crystal	system	theory	remark	result
SnSSe (Se-Sn-S upward) on ZrS2, AbC BaC stacked heterobilayer	anion positions in capital letters, lowest plane first, strained to remove the lattice mismatch	r²SCAN+rVV10	not checked against measurements	E_tot − E_tot(AbC AcB stacking) 13.24 meV per unit cell; van der Waals gap (distance between facing atomic planes) 3.183 Å; potential step ΔV (upper minus lower vacuum) -285.0 mV; interlayer shear mode (SM) frequency for rigid layers 13.3 cm^-1; ω_LBM (rigid layers) 33.1 cm^-1; Δne transferred from the lower to the upper layer -0.52 ×10¹² cm⁻²
bilayer of PtSSe (Se-Pt-S from the bottom) on PtSSe (S-Pt-Se from the bottom) in AbC CbA stacking	site order: bottom to top, uppercase = anion	rev-vdW-DF2	not checked against measurements; sensitive to the choice of valence shells	E_tot − E_tot(AbC AcB stacking) 102.66 meV per unit cell; van der Waals gap (distance between facing atomic planes) 3.792 Å
HfSSe (S-Hf-Se upward) on HfSe2, AbC BaC stacked heterobilayer	anion positions in capital letters, lowest plane first, strained to remove the lattice mismatch	r²SCAN+rVV10	not checked against measurements	E_tot − E_tot(AbC AcB stacking) -0.84 meV per unit cell; van der Waals gap (distance between facing atomic planes) 3.151 Å; potential step ΔV (upper minus lower vacuum) -90.7 mV; interlayer shear mode (SM) frequency for rigid layers 11.9 cm^-1; ω_LBM (rigid layers) 27.3 cm^-1; Δne transferred from the lower to the upper layer 0.82 ×10¹² cm⁻²
PtSSe/PtS2 van der Waals bilayer midway between AbC AcB and AbC BaC stacking, upper PtSSe layer with Se facing PtS2, S facing vacuum and Pt in between	anion positions in capital letters, lowest plane first, strained to remove the lattice mismatch	rev-vdW-DF2 in Quantum ESPRESSO on VASP's geometries	not checked against measurements; sensitive to the choice of valence shells	E_tot − E_tot(AbC AcB stacking) 28.50 meV per unit cell
ZrSSe (S-Zr-Se upward) on ZrS2, AbC BaC stacked heterobilayer	anion positions in capital letters, lowest plane first, strained to remove the lattice mismatch	DFT-LDA	not checked against measurements	E_tot − E_tot(AbC AcB stacking) -1.88 meV per unit cell; van der Waals gap (distance between facing atomic planes) 2.854 Å; potential step ΔV (upper minus lower vacuum) -88.7 mV; interlayer shear mode (SM) frequency for rigid layers 15.0 cm^-1; ω_LBM (rigid layers) 39.6 cm^-1
monolayer MgBr2 on monolayer ZrSe2 in antiparallel AbC BaC stacking	anion positions in capital letters, lowest plane first, strained to remove the lattice mismatch	HSE06-D3(BJ) on r²SCAN+rVV10 geometries	not checked against measurements; sensitive to the layer spacing, which this method didn't relax	E_tot − E_tot(AbC AcB stacking) 11.48 meV per unit cell
a bilayer of PtSSe (S-Pt-Se from the bottom) on SnS2 in AbC CbA stacking	sites lettered from the bottom, anions in capitals, strained to a common lattice	r²SCAN+rVV10	not checked against measurements	E_tot − E_tot(AbC AcB stacking) 80.37 meV per unit cell; van der Waals gap (distance between facing atomic planes) 3.699 Å; potential step ΔV (upper minus lower vacuum) 673.1 mV
a bilayer of ZrSSe (S-Zr-Se from the bottom) with its upper layer shifted 7/12 of the cell's long diagonal from AbC CbA stacking	sites lettered from the bottom, anions in capitals, AbC AcB is at 1/3	r²SCAN+rVV10	not checked against measurements	E_tot − E_tot(AbC AcB stacking) 4.97 meV per unit cell; van der Waals gap (distance between facing atomic planes) 3.167 Å; potential step ΔV (upper minus lower vacuum) -157.1 mV
AbC CbA-derived PtSSe/ZrS2 bilayer with the upper PtSSe layer translated by 5/12 of the long diagonal, Se-Pt-S from the bottom	heterostructure strained to a common lattice, labels start at the bottom plane, capital letters mark anions, AbC AcB stacking sits at 1/3	r²SCAN+rVV10	not checked against measurements	E_tot − E_tot(AbC AcB stacking) 10.27 meV per unit cell; van der Waals gap (distance between facing atomic planes) 3.140 Å; potential step ΔV (upper minus lower vacuum) -679.7 mV
a bilayer of ZrSSe (S-Zr-Se from the bottom) on ZrSe2 in AbC CbA stacking	sites lettered from the bottom, anions in capitals, strained to a common lattice	DFT-LDA	not checked against measurements; rough, as the gap is nearly or fully closed	E_tot − E_tot(AbC AcB stacking) 49.02 meV per unit cell; van der Waals gap (distance between facing atomic planes) 3.355 Å; potential step ΔV (upper minus lower vacuum) -133.3 mV
a bilayer of BiTeCl (Te-Bi-Cl from the bottom) with its upper layer shifted 5/6 of the cell's long diagonal from AbC CbA stacking	sites lettered from the bottom, anions in capitals, AbC AcB is at 1/3	r²SCAN+rVV10	not checked against measurements	E_tot − E_tot(AbC AcB stacking) 53.73 meV per unit cell; van der Waals gap (distance between facing atomic planes) 3.559 Å; potential step ΔV (upper minus lower vacuum) -1944.6 mV
HfSSe/SnS2 van der Waals bilayer in AbC CbA stacking, upper HfSSe layer with S facing SnS2, Se facing vacuum and Hf in between	anion positions in capital letters, lowest plane first, strained to remove the lattice mismatch	r²SCAN+rVV10	not checked against measurements	E_tot − E_tot(AbC AcB stacking) 62.74 meV per unit cell; van der Waals gap (distance between facing atomic planes) 3.679 Å; potential step ΔV (upper minus lower vacuum) -98.3 mV